Calculated properties

LaAu4In (F-43m) by WC (remark: doubtful: it includes the strain energy of another functional's geometry) → formation energy -0.5 eV/atom
MnCu4ZnIn2 (P4/mmm) by HISS → net magnetic moment 0.5 μB/atom
tetragonal Ta2Ti2GeSi (P4mm) by SevenNet-l3i5 (machine-learned potential) → shear modulus (Hill average) 64.30 GPa, Young's modulus (Hill average) 173.1 GPa, elastic constant C11 220.9 GPa, elastic constant C12 185.8 GPa, elastic constant C13 142.2 GPa, elastic constant C33 310.1 GPa
orthorhombic Ga3AgAsPSe2 (Pmm2), 3 + 3 superlattice by ωB97X → calculated band gap 5.7 eV